DFT results

PdNiSc2 (P4/mmm) (superlattice, 4/4 stacking) was studied in OFR2, where its electronic density of states near the Fermi level (within about 0.4 eV) equals 0.677 states/eV per atom.

Within HSE06, TlHfSc2 (P4/mmm) is found to have a heat of formation of -0.18 eV per atom.